At the DFT-r2SCAN level, substitutional Nb on the Te site (NbTe) in trinickel tellurate (Ni3TeO6) (space group R3) (substituted fraction x = 1/4) (remark: not the ground state) shows a lattice constant a of 5.082 Å, a lattice constant c of 13.78 Å, a mean distance from the doped site to its 6 nearest neighbours of 2.005 Å and a change in volume per atom of -0.670 %. At the DFT-PBE level, the (11-20) surface of LiNiSSe (space group P3m1) (5.2 Å film) shows a work function of 4.85 eV. At the DFT-PBEsol level, a neutral Ge-site vacancy (VGe) (site 3 of 5) in Ge5Sn (space group P3m1) (24-atom host supercell) shows a mean outward shift of the defect site's first shell of neighbours of -0.457 Å and a largest shift of a host atom of 1.080 Å. According to DFT (LDA), the (11-20) Ti2CN surface (space group R-3m) (film thickness 4.5 Å) has a surface energy of 3.87 J/m². According to DFT-r2SCAN, the (010) W2MoSi6 surface (space group Fmmm) (film thickness 7.9 Å) (remark: doubtful: it includes the strain energy of another functional's geometry) has a surface energy of 2.49 J/m². At the DFT-PBE level, Ti substituting for Zr in Hf2ZrBC2 (space group P3m1) (1 in 4) shows a substitution energy of 0.35 eV. According to EAM (force field), PtAu (space group P4/mmm) has a shear modulus (Hill average) of 40.97 GPa, a Young's modulus (Hill average) of 115.0 GPa, an energy of mixing from Au and Pt in the Fm-3m structure of 47.12 meV/atom, a Poisson's ratio (Hill average) of 0.403, a longitudinal speed of sound in a polycrystal of 3.634 km/s and a transverse speed of sound in a polycrystal of 1.465 km/s. At the DFT-PBE level, the (10-10) TaTiB2 surface (space group R-3m) (film thickness 5.6 Å) shows a mean distance to the nearest neighbour of 2.082 Å, a distance between the film's outermost nuclei of 5.725 Å and a shortest distance between two atoms of 1.734 Å. According to DFT-PBE, the (11-20) KCaCO3F surface (space group P-6m2) (film thickness 7.7 Å) has an ionization energy of 5.67 eV. At the DFT-PBE level, Cu2InAlO4 (space group Pnnm) shows a formation energy of -1.55 eV per atom. At the DFT-r2SCAN level, Hf2Ta3C5 (space group C2/m) shows a density of states within about 0.4 eV of the Fermi level of 0.234 states/eV per atom. According to DFT-r2SCAN, the (111) L12 Fe3Ga surface (space group Pm-3m) (film thickness 6.3 Å) (remark: doubtful: it includes the strain energy of another functional's geometry) has a surface energy of 2.00 J/m². At the AM05 level, the (110) L10 iron palladium surface (space group P4/mmm) (film thickness 9.6 Å) shows a work function of 4.35 eV. At the PBE0@PBE level, PbF4 (space group I4/mmm) shows a computed band gap of 4.48 eV. At the GFN1-xTB (tight binding) level, NbWS2Se2 (space group P3m1) shows a density of states within about 0.4 eV of the Fermi level of 0.525 states/eV per atom. At the DFT-PBE level, the (100) ZrTi2O surface (space group Cmmm) (film thickness 11.7 Å) shows a mean distance to the nearest neighbour of 2.143 Å, a distance between the film's outermost nuclei of 9.607 Å and a shortest distance between two atoms of 2.072 Å.